Crystal, Symmetry, System, Functional, Remark, Result
Mg3Zn3SnO8, No. 12, lattice parameters set to Mg3Zn3GeO8 values, DFT-PBEsol, -, low-frequency dielectric constant 12.9
chalcopyrite CuBSe2, I-42d, "-4.5% biaxial strain in the (100) plane, other dimensions held", DFT (LDA), -, ΔE vs. the undeformed cell 55.11 meV per atom; direction-averaged in-plane stress σip (positive for tension) -13.29 GPa
CaAlNbIr2, No. 119, -, revTPSS, -, average volume per atom 19.1 Å^3/atom
TiNbGe, No. 46, -, MS0, -, density of states N(E) averaged over approximately EF ± 0.2 eV 0.596 states/eV per atom
ordered Zr0.25Ti0.75Ag, No. 99, -, WC, -, density of states N(E) averaged over approximately EF ± 0.2 eV 0.608 states/eV per atom
LiRu, No. 187, -, DFT-PBEsol, -, "resistivity–mean free path product in the basal plane 3.612 10⁻¹⁶ Ω m²; bulk resistivity × MFP, c direction 697.3 10⁻¹⁶ Ω m²"
In3GaP2Sb2, No. 5, -, DFT-PBEsol, -, compression modulus 56 GPa
Zr2MoAu, P4/mmm, +1.5% shear strain between [100] and [001], PET-MAD-S 1.6 (machine-learned potential), without LO-TO splitting, highest-frequency Γ mode without LO–TO splitting 221 cm-1
Ge3Sn6C, No. 160, pressure: 3 GPa, DFT (LDA), -, density of states N(E) averaged over approximately EF ± 0.2 eV 0.129 states/eV per atom
YHBr2, No. 194, -, rVV10, -, compression modulus 31 GPa
BaZn2Sn3, No. 191, -, SevenNet-0 (machine-learned potential), -, C44 5.26 GPa; Poisson's ratio (Voigt–Reuss–Hill average) 0.406; polycrystalline P-wave velocity 2.824 km s⁻¹; S-wave velocity of the polycrystalline material 1.125 km s⁻¹; elastic-constant Debye temperature TD 125.5 K
SiH3Br, No. 31, -, HSE12s, -, calculated band gap 5.82 eV